r2SCAN+rVV10 predicts that a single Rh adatom on Mg(0001) has an energy change on exchange with a top-layer atom of -2.088 eV.
r2SCAN+rVV10 predicts that a single Au adatom on Cu(100) under 1.5% of biaxial tension has an energy change on exchange with a top-layer atom of 0.149 eV.
DFT-PBEsol predicts that a single W adatom on Ni-substituted Ta(110) (Ni in 1/4 of the top layer) (remark: the adatom is metastable, as it's lower once it enters or rearranges the surface; the added element's arrangement is assumed) has an energy change on exchange with a top-layer atom of -1.316 eV.
r2SCAN+rVV10 predicts that a single W atom adsorbed on a pseudomorphic Ag bilayer on Mo(110) (remark: the adatom is metastable, as it's lower once it enters or rearranges the surface; the added element's arrangement is assumed) has an energy change on exchange with a top-layer atom of -1.230 eV.
RPBE gives a single Hf adatom on Ni(100) an energy change on exchange with a top-layer atom of -0.635 eV.
r2SCAN+rVV10 gives a single Ir adatom on Au(111) under 3% of biaxial tension (remark: the adatom is metastable, as it's lower once it enters or rearranges the surface; functionals disagree on its spin) an energy change on exchange with a top-layer atom of -1.256 eV.